Compound & Space group & Case & Functional & Remark & Result \\
\hline
rhombohedral Ag1 Ba2 P1 & No. 166 & - & PET-OMat-S+D3(BJ) (machine-learned potential) & without LO-TO splitting & highest-frequency Γ mode without LO–TO splitting 194 cm^-1 \\
tetragonal Hf3 Pd1 Ru2 & No. 123 & - & r2SCAN+rVV10 & - & average volume per atom 17 Å3/atom \\
CaTi2O4-type magnesium aluminate & - & uniaxially strained by +0.5% along [001] & DFT-r2SCAN & - & strain energy 0.247 meV atom⁻¹; longitudinal stress in uniaxial tension (+) or compression (−) 1.847 GPa \\
MgAl2TiO6 & R3 & - & DD-PBE0 & - & calculated lowest direct bandgap 6.248 eV \\
monoclinic Al1 Li1 O8 Te2 & No. 12 & - & DFT-PBEsol & doubtful & reciprocal of the direction-averaged inverse hole effective mass 1.780 mₑ \\
hexagonal Au1 Ti1 Zn1 & No. 194 & - & DFT-r2SCAN & - & average volume per atom 16 Å3/atom \\
monoclinic S3 Se1 Ti1 Zr1 & No. 8 & lattice fixed to that of HfZrS₃Se & rVV10 & without LO-TO splitting & highest-frequency Γ mode without LO–TO splitting 304 cm^-1 \\
orthorhombic Ir1 Mn1 Rh1 Sn1 & No. 47 & - & DFT-PBEsol & not the ground state & ν_VRH 0.329; polycrystalline P-wave velocity 4.925 km s⁻¹; isotropic aggregate V_S 2.488 km s⁻¹; θ_D from the mean sound velocity 336.3 K \\